Simulation summary

| Compound | Space group | System | Theory | Remark | Result | experiment |
|---|---|---|---|---|---|---|
| V2P | Pnma | - | DFT (r2SCAN) | - | direction-averaged coefficient of linear thermal expansion (CLTE) at 300 K 8.1 10⁻⁶/K; average linear CTE (300–1000 K) 9.1 10⁻⁶/K; full-QHA average linear expansion coefficient α at 300 K 8.4 10⁻⁶/K; electronic contribution to the thermal expansion coefficient 0.1 10⁻⁶/K; average Gruneisen parameter at 300 K 1.79; thermal pressure coefficient at 300 K 5.2 MPa/K | - |
| hexagonal WC | #187 | - | DFT (r2SCAN) | - | a-axis resistivity at 300 K 13 μΩ·cm; electrical resistivity along the c axis at 300 K 13 μΩ·cm | resistivity 20 μΩ cm (δ-WC, hexagonal), resistivity 19 μΩ cm |
| SrSnN2 | #122 | - | hybrid DFT (HSE06) | - | electronic part of the relative permittivity (εel) 5.51; optical index n 2.35; birefringence 0.069; sub-gap reflectivity R 0.162; electronic polarizability αe 9.75 Å³ per formula unit | - |
| LaNiIrO6 | #149 | - | r2SCAN+U | - | formation energy -1.72 eV per atom | - |
| BaSrZnN2 | #107 | - | DFT (r2SCAN) | - | highest polar longitudinal optical phonon frequency 761 cm^-1 | - |
| TiO2(B) | C2/m | - | DFT (r2SCAN) | - | Ti RMS displacement per axis at 298 K 0.063 Å; O RMS displacement per axis at 298 K 0.082 Å | - |
| ScSeS | P-1 | - | DFT (r2SCAN) | - | theoretical energy gap 1.33 eV | - |
| Y3Si6N11 | P4bm | - | DFT (r2SCAN) | - | theoretical Eg of the non-polar reference phase 1.26 eV | - |
| YFe3 | #194 | - | DFT (r2SCAN) | - | maximum phonon frequency 287 cm^-1; DOS-weighted average phonon frequency ωav 170 cm^-1; ΘD from the first moment of the phonon DOS 326 K; largest gap in the vibrational density of states (VDOS) 27 cm^-1; vibrational zero-point energy 31.6 meV per atom; heat capacity per unit mass at constant volume and 298 K 0.366 J/g·K | - |
| Ag2InGaSe4 | #82 | - | r2SCAN + SOC | The undoped crystal's own electrons and holes change the coefficient by 10 μV/K or more up to 10¹⁸ per cm³ at 600 K and up to 10¹⁹ at 900 K, and the second set's often at heavier doping and lower temperature too. Those values, of which some even have their sign reversed, hang on the gap, and on giving electrons and holes the same relaxation time. r2SCAN usually makes a gap too narrow. HSE06 gives these bands a gap of 1.15 eV | intrinsic conductivity per unit relaxation time (σ/τ) at T = 600 K 0.011 ×10¹⁸ per Ω m s; intrinsic conductivity per unit relaxation time (σ/τ) at T = 900 K 0.15 ×10¹⁸ per Ω m s | - |
| CaZn(SO4)2 | #12 | free carriers (electrons) | r2SCAN + SOC | - | Seebeck coefficient at 600 K and a carrier concentration of 1e+18 cm⁻³ -507 μV/K; Seebeck coefficient at 600 K and a carrier concentration of 1e+19 cm⁻³ -311 μV/K; Seebeck coefficient at 600 K and a carrier concentration of 1e+20 cm⁻³ -134 μV/K | - |
| HfFe6Ge6-type LuV6Sn6 | - | - | DFT (r2SCAN) | - | percent a-axis strain at 1% volumetric strain 0.33; per cent change in c-axis length for a unit-cell volume change of 1 per cent 0.34 | - |